First-principles data

Task: estimate the r²SCAN result for Y2Cu2Ga (100) (Immm) (6.2 Å thin film).
Answer: γ_surf 1.4 J/m^2

Task: estimate the SevenNet-0 (machine-learned potential) result for Pt2Fe2NiSi2 (Cm).
Answer: volume 13 A^3/atom

Task: estimate the PBEsol result for a neutral Se vacancy in AgCu2SnSe4 (I-42m) (32-atom cell, from the pure elements).
Answer: defect formation energy 1.6 eV

Task: estimate the PET-OMAD-S (machine-learned potential) result for Ti3Ir (Fm-3m).
Answer: E_form -0.5 eV per atom

Q: What does GAM give for neutral Vac_Hf in Hf2Pt2AlSb (Fdd2) (24-atom supercell)?
A: The largest local spin magnetic moment μ_spin is 0.001 Bohr magnetons.

Q: What does r²SCAN give for the (100) surface of Ni6GeTe2 (I4mm) (7.4 Å film)?
A: The average DOS within approximately ±0.2 eV of the Fermi level is 0.825 states/eV per atom.

Q: What does TM give for the (100) surface of SrSeO3 (strontium selenite) (Pnma) (6.2 Å thin film) (remark: doubtful: it includes the strain energy of another functional's geometry)?
A: The γ_surf is 0.4 J/m^2.

Q: What does SCAN+rVV10 give for neutral Al_Mo in MoAl12 (Im-3) (52-atom supercell)?
A: The average DOS within approximately ±0.4 eV of the Fermi level is 0.297 states/eV per atom.

Q: What does r²SCAN give for Ti2Pd2GaSb (I-42d)?
A: The cell parameter a is 6.071 Å and the lattice parameter c is 12.10 Å.

Q: What does PBEsol give for Zr4RuAlC2 (P-6m2)?
A: The lowest zone-center optical phonon frequency (negative if imaginary) is 61.57 cm⁻¹.

Q: What does HISS give for MgScZr (100) (P4/nmm) (8.0 Å thin film)?
A: The average DOS within approximately ±0.2 eV of the Fermi level is 0.872 states/eV per atom.

Q: What does MS1 give for Pb2CdSTe2 (P-3m1)?
A: The direction-averaged hole mass mh (harmonic mean) is 0.569 mₑ.